Simulation summary

When C_3≡C• near the diamond(111) interface with SiO2 (0.9 Å into the diamond from interface 2) is calculated with HSE06 (remark: one site in one model; this method failed its lab check on Si and SiC), the transition level above valence band of diamond (+1/0) is 0.00 eV and the transition level above valence band of diamond (0/-1) is 3.20 eV.